DFT results

Q: What does DFT (r2SCAN) give for Ca1 Ge2 O6 Zn1 in C2/c, monoclinic?
A: The maximum phonon wavenumber is 892 1/cm, the highest LO phonon frequency at Γ is 892 1/cm, the mean phonon frequency is 381 1/cm, the θ_D (from mean phonon frequency) is 731 K, the width of the widest forbidden frequency range between phonon bands is 182 1/cm and the zero-point vibrational energy (ZPVE) is 70.9 meV atom⁻¹.

Q: What does r²SCAN+rVV10 give for K2SnI4 in Cmmm (remark: has imaginary modes; without LO-TO splitting)?
A: The highest phonon wavenumber at q = 0 (without LO–TO splitting) is 141 1/cm.

Q: What does DFT (r2SCAN) give for double perovskite Sr2EuRuO6?
A: The Sr phonon band center is 125 1/cm, the Eu phonon band center is 149 1/cm, the Ru phonon band center is 263 1/cm and the O phonon band center is 376 1/cm.

Q: What does DFT (r2SCAN) give for Mg3Pd4Zn in I4/mmm?
A: The (1/ρ)(dρ/dT) at room temperature is 0.36 % per K, the specific electrical resistance at 77 K is 0.71 μΩ·cm, the electrical resistivity ρ at room temperature of a 8 nm wire oriented along the most favourable of the three axes is 11 μΩ·cm, the current-weighted MFP at room temperature is 34 nm, the transport relaxation time τ_tr (Drude model, 300 K) is 27 fs and the Wiedemann–Franz electronic thermal conductivity at room temperature is 190 W/mK.

Q: What does DFT (r2SCAN) give for Ga2 Mg1 N4 Si1 in I-42m, tetragonal?
A: The NLO coefficient d_powder is 2.86 pm/V, the d_max for E(2ω) ∥ E(ω) is 3.91 pm/V and the Miller's delta is 0.053 pm/V.

Q: What does r²SCAN+U give for perovskite samarium manganite (absolute temperature 600 K)?
A: The percentage ratio of third-order to harmonic forces under classical thermal sampling is 21, the percentage share of four-phonon interactions in the scattering of heat-conducting phonons is 9 and the coherence contribution to lattice thermal conductivity in percent is 18.

Task: estimate the DFT (r2SCAN) result for Al1 Y1 in Cmcm, orthorhombic.
Answer: Y phonon band center 117 1/cm and Al phonon band center 236 1/cm

Q: What does DFT (r2SCAN) give for BaTb2O4 in Pnma (at 300 K)?
A: The median mean free path of heat carriers is 34 nm, the median group velocity of heat-carrying phonons is 2.5 km s⁻¹ and the τ_median of heat-conducting phonons is 13 ps.

Q: What does DFT (r2SCAN) give for Mo1 Nd2 O10 Se2 in P-1, triclinic (absolute temperature 600 K)?
A: The cutoff frequency for 50% of the phonon heat transport is 44 1/cm and the cutoff frequency for 90% of the phonon heat transport is 172 1/cm.

Q: What does DFT (r2SCAN) give for ZnAlF5·2H2O in Imma, orthorhombic?
A: The Zn phonon band center is 179 1/cm, the Al phonon band center is 456 1/cm, the O phonon band center is 402 1/cm, the H phonon band center is 1673 1/cm and the F phonon band center is 322 1/cm.

Task: estimate the DFT (r2SCAN) result for Hf1 O3 Zn1 in R-3c, rhombohedral (remark: has imaginary modes).
Answer: minimum phonon frequency (negative if imaginary) -42 1/cm and maximum phonon wavenumber 752 1/cm

Q: What does PBEsol + spin-orbit coupling give for Ni1 Si1 Th1 in I41md, tetragonal?
A: The plasma frequency is 2.9 eV, the root-mean-square Fermi velocity is 0.25 ×10⁶ m/s, the spin-summed density of states at the Fermi energy is 0.95 per eV per atom, the EPC constant λ is 0.64, the transport electron-phonon coupling constant is 0.65 and the λ_tr-weighted median phonon energy is 12 meV.